Simulation summary

We ran r2SCAN on HSE06 geometries on Mg on C's site next to O on C's site in C in Fd-3m (charge -1, spin 1/2, about Cs symmetry, nucleus: O with 2 C at 1.42 Å and 1 Mg at 1.75 Å, part of the defect, 2.06 Å from the atom with the most spin) (remark: in a test radical the isotropic part was over 25% off the all-electron value) and found that its isotropic part of the ¹⁷O hyperfine tensor is -196 MHz and its ¹⁷O dipolar hyperfine coupling T (A∥ = a_iso + 2T) is -12.6 MHz.